Calculations on trigonal ClPZn2 in P3m1, no. 156 (biaxially strained by -3.6% in the (0001) plane) with PBE+D3(BJ) yield a strain energy of 26.59 meV per atom and an average in-plane stress (σxx + σyy)/2 (tensile > 0) of -5.631 GPa.
With PBE, we obtain for NbO2 in C2/m (+0.75% biaxial strain in the (001) plane) a strain energy of 1.566 meV per atom and an average in-plane stress (σxx + σyy)/2 (tensile > 0) of 2.727 GPa.
Calculations on CoNbSn half-Heusler (biaxially strained by -0.75% in the (001) plane) with PBEsol yield a strain energy of 2.375 meV per atom and an average in-plane stress (σxx + σyy)/2 (tensile > 0) of -2.747 GPa.
With PBEsol, we obtain for tetragonal Pb3SeSnTe3 in P4/mmm, no. 123 (+0.5% axial strain in the [110] direction) a strain energy of 0.258 meV per atom and a uniaxial stress (tension positive) of 0.628 GPa.
With MACE-MPA-0+D3(BJ) (machine-learned potential), we obtain for Sn2S3Se in P3m1 (+2.25% shear strain between [11-20] and [1-100]) a strain energy of 1.515 meV per atom and a tangential stress of 0.923 GPa.
Calculations on tetragonal CaO6SrTi2 in P4mm, no. 99 (biaxially strained by +1.5% in the (001) plane) with rigid-ion Morse (force field) (remark: doubtful) yield a strain energy of 4.433 meV per atom and an average in-plane stress (σxx + σyy)/2 (tensile > 0) of 3.933 GPa.
With PET-OMat-S (machine-learned potential), we obtain for full-Heusler Fe2SnTi (biaxially strained by -2.4% in the (001) plane) a strain energy of 17.47 meV per atom and an average in-plane stress (σxx + σyy)/2 (tensile > 0) of -8.647 GPa.
With PET-OMat-S (machine-learned potential), we obtain for LiMg6MnO8 in P4/mmm (+1% biaxial strain in the (100) plane) a strain energy of 1.632 meV per atom and an average in-plane stress (σxx + σyy)/2 (tensile > 0) of 2.601 GPa.
Calculations on rhombohedral CdCl2 (cadmium chloride) in R-3m, no. 166 (+1% axial strain in the [11-20] direction) with LDA yield a strain energy of 0.266 meV per atom and a uniaxial stress (tension positive) of 0.499 GPa.
Calculations on rhombohedral ordered Mo0.25W0.75S2 in R3m, no. 160 (biaxially strained by -0.75% in the (0001) plane) with LDA yield a strain energy of 1.905 meV per atom and an average in-plane stress (σxx + σyy)/2 (tensile > 0) of -2.462 GPa.
Calculations on tetragonal F7GeTl3 in P4/mbm, no. 127 (biaxially strained by +1.6% in the (001) plane) with PBEsol yield a strain energy of 0.537 meV per atom and an average in-plane stress (σxx + σyy)/2 (tensile > 0) of 0.539 GPa.
Calculations on NaSn2As2 in R-3m (+2.4% uniaxial strain along [1-100]) with PET-OMAD-S (machine-learned potential) yield a strain energy of 2.591 meV per atom and a uniaxial stress (tension positive) of 1.315 GPa.
Calculations on Cr2SbTe in P-6m2 (+2.4% biaxial strain in the (0001) plane) with SevenNet-0 (machine-learned potential) yield a strain energy of 5.540 meV per atom and an average in-plane stress (σxx + σyy)/2 (tensile > 0) of 1.754 GPa.
Calculations on trigonal MgO3Zn2 in P3m1, no. 156 (biaxially strained by -0.75% in the (0001) plane) with PET-MAD-S 1.6 (machine-learned potential) yield a strain energy of 1.075 meV per atom and an average in-plane stress (σxx + σyy)/2 (tensile > 0) of -1.970 GPa.
With PBE, we obtain for rhombohedral ordered Ge0.75Si0.25 in R-3m, no. 166 (+1.5% shear deformation between [11-20] and [1-100]) a strain energy of 0.879 meV per atom and a tangential stress of 0.820 GPa.
With PBE, we obtain for Ge3Si3N8 in R3 (+0.5% biaxial strain in the (0001) plane) a strain energy of 0.789 meV per atom and an average in-plane stress (σxx + σyy)/2 (tensile > 0) of 2.449 GPa.
Calculations on rhombohedral Ag2AlCu2 in R3m, no. 160 (+1.2% axial strain in the [0001] direction) with PET-MAD-S 1.6 (machine-learned potential) yield a strain energy of 0.864 meV per atom and a uniaxial stress (tension positive) of 1.633 GPa.
With EAM (force field), we obtain for monoclinic Co3Fe3Ni5Pt in Pm, no. 6 (-2.4% axial strain in the [001] direction) a strain energy of 1.864 meV per atom and a uniaxial stress (tension positive) of -1.913 GPa.
Calculations on cubic BaTiO3 in Pm-3m (-0.8% uniaxial strain along [110]) with SevenNet-l3i5 (machine-learned potential) yield a strain energy of 0.671 meV per atom and a uniaxial stress (tension positive) of -2.057 GPa.
With optB88-vdW, we obtain for 4H-Ge in P63/mmc (+2.25% biaxial strain in the (10-10) plane) a strain energy of 9.774 meV per atom and an average in-plane stress (σxx + σyy)/2 (tensile > 0) of 2.744 GPa.
Calculations on ScMoGa2 in Pmm2 (-1% biaxial strain in the (001) plane) with PET-OMat-S (machine-learned potential) yield a strain energy of 2.224 meV per atom and an average in-plane stress (σxx + σyy)/2 (tensile > 0) of -2.033 GPa.
Calculations on monoclinic B2CoFe in P21/m, no. 11 (+1.5% axial strain in the [001] direction) with MACE-MPA-0 (machine-learned potential) yield a strain energy of 1.268 meV per atom and a uniaxial stress (tension positive) of 3.442 GPa.
With SevenNet-l3i5 (machine-learned potential), we obtain for RuRh3Co2 in C2/m (+2.4% biaxial strain in the (001) plane, other dimensions held) a strain energy of 22.84 meV per atom and an average in-plane stress (σxx + σyy)/2 (tensile > 0) of 10.81 GPa.
Calculations on tetragonal HfN8Si5 in I-4, no. 82 (-1.6% axial strain in the [001] direction) with GFN1-xTB (tight binding) yield a strain energy of 1.181 meV per atom and a uniaxial stress (tension positive) of -2.104 GPa.